At the r2SCAN meta-GGA level, amorphous yttrium aluminum hafnium oxynitride (Y$_{0.37}$Al$_{0.36}$Hf$_{0.27}$O$_{1.293}$N$_{0.228}$) (remark: a learned potential made the glass) shows a low-frequency dielectric constant of 16.2.

At the r2SCAN meta-GGA level, a-Sn$_{0.56}$In$_{0.27}$Si$_{0.12}$Hf$_{0.05}$O$_{1.86}$ (remark: a learned potential made the glass) shows a low-frequency dielectric constant of 14.7.